Q: What does PET-OMat-S+D3(BJ) (machine-learned potential) give for rhombohedral Bi2Te3 (R-3m) (-1.2% uniaxial strain along [1-100])?
A: The lowest optical phonon frequency at Γ (imaginary shown as negative) is 37.41 cm⁻¹.

Q: What does PBE0 give for La3NOS2 (C2/m) (+2.25% shear strain between [100] and [010])?
A: The calculated band gap is 3.65 eV.

Q: What does MACE-MPA-0 (machine-learned potential) give for C40 vanadium disilicide (P6$_2$22) (+2% (11$\bar{2}$0) biaxial strain)?
A: The lowest optical phonon frequency at Γ (imaginary shown as negative) is 181.8 cm⁻¹.

Task: estimate the MACE-MPA-0 (machine-learned potential) result for BaSi4O9 (C2).
Answer: Hill-averaged shear modulus G$_H$ 62.93 GPa, modulus of elasticity (Hill average) 164.6 GPa, Poisson's ratio (Hill) 0.307, speed of sound (longitudinal, polycrystalline) 7.548 km s⁻¹, transverse sound velocity v$_t$ of the polycrystalline aggregate 3.981 km s⁻¹ and Debye temperature from elastic wave velocities 582.7 K

Q: What does hybrid DFT (HSE06) give for In2B3As2Sb3 (Imm2)?
A: The atomic volume is 21.8 Å³ per atom.

Task: estimate the DFT (r2SCAN) result for ZrRuNiZn (Pmmm).
Answer: atomic volume 14.5 Å³ per atom

Q: What does PET-MAD-S 1.6 (machine-learned potential) give for Mg$_2$ZnBi$_2$ (P3m1)?
A: The lowest optical phonon frequency at Γ (imaginary shown as negative) is 45.85 cm⁻¹.

Task: estimate the GW (G0W0@HSE06) result for potassium cyanide (Pnma).
Answer: calculated band gap 9.52 eV

Task: estimate the DFT (LDA) result for AlPGeS (P3m1).
Answer: static dielectric constant 9.9

Q: What does MS-B86bl give for Y$_2$Mn$_4$SnSi$_3$ (Amm2)?
A: The net magnetic moment μ is 0.86 μ_B/atom.

Q: What does WC give for Ru$_6$GeSi$_2$ (P$\bar{6}$2m)?
A: The calculated band gap is 0.00 eV.

Q: What does DFT (r2SCAN) give for Zr$_2$RuVN$_4$ (P3m1) (cell parameters taken from Zr$_2$NbVN$_4$)?
A: The DOS within ~0.2 eV of E$_F$ is 0.553 states/eV per atom.